First-principles data

Al₂AuZr (P4/mmm, No. 123) | r²SCAN | G: 69 GPa | Young's modulus E: 176 GPa